Computed values

At the DFT-r2SCAN level, La2Cr2CSi2 in I4/mmm (P = 6 GPa) shows a cell volume per atom of 17.1 Å³/atom.
At the DFT-PBEsol level, TaHf2Cr4Mo in Pmmm (keeping the TaNb2Cr4Mo lattice) shows a D(E) averaged from about 0.2 eV below to about 0.2 eV above EF of 1.101 states/eV per atom, a polycrystalline shear modulus in the Voigt-Reuss-Hill approximation of 55.21 GPa, a Young's modulus (Voigt–Reuss–Hill average) of 153.4 GPa, a νH of 0.389, a polycrystalline longitudinal sound velocity of 4.958 km/s and a shear sound speed (polycrystalline) of 2.113 km/s.
According to PET-OMat-S (machine-learned potential), BeGa2Te4 in I-4 (+2% (001) biaxial strain) has a cell volume per atom of 30.1 Å³/atom.
At the HISS level, FeCo2PtNi4 in Pmmm shows a magnetization M of 1.42 μ_B/atom.